Calculated properties

With DD-PBE0 on HSE06 geometries, we obtain for the Be–vacancy complex (Be(Ga)–V(N)) in gallium mononitride (charge +1, spin 1/2, about C3v symmetry, nucleus: Ga with 3 N at 1.90 to 1.91 Å, with the most spin, mean of 3 alike) (remark: this charge is never the stable one; the isotropic part lacks core polarization) a gallium-69 contact hyperfine constant of 159 MHz and a ⁶⁹Ga anisotropic hyperfine parameter b (A∥ = a + 2b) of 35.0 MHz.